First-principles data

Within HSE06, Cu₈Al(110) (I4/mmm, No. 139) (film thickness 10.8 Å) is found to have a calculated bandgap energy of 0.00 eV.